Computed values

formula & space group & case & theory & result \\
\hline
Cr3Si-type NiV$_{3}$ & - & substitutional In on the Ni site, 1 out of 8 & r2SCAN & mean density of states in a window of roughly ±0.4 eV centred on E$_{F}$ 1.267 states/eV per atom \\
ZnScMg$_{2}$ & I4/mmm & substitutional Ta on the Sc site, 1 out of 10 & PBEsol & mean density of states in a window of roughly ±0.4 eV centred on E$_{F}$ 0.492 states/eV per atom \\
silver indium diselenide & R$\bar{3}$m & substitutional Au on the Ag site, 1 out of 7 & HSE06 & mean density of states in a window of roughly ±0.4 eV centred on E$_{F}$ 0.159 states/eV per atom \\
RuTiSr$_{4}$O$_{8}$ & Cmmm & - & r2SCAN & mean density of states in a window of roughly ±0.4 eV centred on E$_{F}$ 0.202 states/eV per atom; spin polarization near the Fermi level -99.03 %; mixing energy relative to Sr$_{2}$TiO$_{4}$ and Sr$_{2}$RuO$_{4}$ in the I4/mmm structure -18.86 meV/atom \\